Formula & Space group & Case & Method & Remark & Result \\
\hline
Ga$_{4}$NP$_{2}$As & Pm & neutral $\mathrm{As_{P}}$ center (site 2 of 2), 32-atom host supercell, chemical potentials taken from the elemental phases & r2SCAN+D3(BJ)-ATM & - & energy of formation 0.27 eV \\
Sn$_{3}$In$_{3}$Ni$_{5}$Rh & Pmm2 & - & r2SCAN meta-GGA & - & lattice parameter along the a axis 4.392 angstrom; unit cell dimension b 5.231 angstrom; length of lattice vector c 9.106 angstrom \\
HgBeGeSe$_{4}$ & I-4 & neutral $\mathrm{Ge_{Be}}$ center, 35 atoms/cell & HSE06 hybrid DFT & doubtful & calculated largest energy gap near the Fermi level 0.884 eV \\
SnNi & - & film with its surfaces parallel to the (11-20) planes, ~14 Å thick & DFT (PBEsol) & - & lattice parameter along the a axis 5.014 angstrom; unit cell dimension b 6.804 angstrom; average nearest-neighbour interatomic distance 2.534 angstrom; vertical distance between the top and bottom atoms 11.73 angstrom \\
SnZn$_{3}$Ca$_{4}$ & R-3m & - & HSE06 hybrid DFT & doubtful: it includes the strain energy of another functional's geometry & formation energy -0.32 eV/atom \\
WCoP$_{2}$ & P6$_{3}$/mmc & (11-20) face, 8.2 Å slab & HSEsol & doubtful: it includes the strain energy of another functional's geometry & γ$_{surf}$ 2.89 J/m² \\
Sn$_{6}$Cu$_{3}$AuCo$_{2}$ & P312 & $\mathrm{Ni_{Co}}$ center (next to 2 Cu and 6 Sn), 1 out of 6 & r2SCAN meta-GGA & - & electronic density of states near the Fermi level (within about 0.4 eV) 0.448 states/eV per atom \\
Mo$_{2}$WNb$_{3}$ & - & film with its surfaces parallel to the (001) planes, approximately 14 Å thick, {110} in cubic notation, with cobalt replacing the outermost molybdenum & DFT (PBEsol) & - & average nearest-neighbour interatomic distance 2.663 angstrom; vertical distance between the top and bottom atoms 11.09 angstrom; d$_{NN}$ between a substituted site and the rest of the film 2.519 angstrom \\
Mo$_{2}$TaZrS$_{8}$ & P-6m2 & $\mathrm{As_{S}}$ center (site 1 of 4), 1 out of 32 & PET-OMAD-S (machine-learned potential) & doubtful: it includes the strain energy of another functional's geometry & substitutional energy 2.34 eV \\
Zn$_{5}$CdMg$_{2}$O$_{8}$ & P3m1 & neutral $\mathrm{Zn_{Mg}}$ center (site 1 of 2), 48 atoms/cell & r2SCAN+D3(BJ)+SOC & - & calculated largest energy gap near the Fermi level 0.724 eV; calculated energy separation between the highest filled and lowest empty states 0.724 eV \\
InHg$_{2}$Se & C2/m & - & DFT (PBEsol) & - & lowest optical-branch frequency at the BZ center (negative for an imaginary mode) 15.76 1/cm \\
Pb2HfZrO6 & R-3 & - & HSE06 hybrid DFT & - & mean atomic volume 13.9 Å³ per atom \\
Cd$_{3}$Se$_{2}$Te & Fdd2 & - & DFT (PBEsol) & - & formation energy -0.50 eV/atom \\
Pd6Ag2B & Fm-3m & (111) surface, 13.9 Å film & HSE06 hybrid DFT & - & work function 4.74 eV \\
GaAlTa$_{4}$Hf$_{6}$C$_{4}$ & Cm & - & DFT (PBEsol) & - & density ρ 12.78 g/cm³; average nearest-neighbour interatomic distance 2.397 angstrom; lattice parameter along the a axis 29.80 angstrom; unit cell dimension b 3.151 angstrom; length of lattice vector c 5.457 angstrom; lattice parameter β (conventional cell) 100.5 deg \\
NbCuK$_{2}$Se$_{4}$ & Fddd & (100) face, 7.1 Å slab & HISS & - & electron affinity χ 3.67 eV \\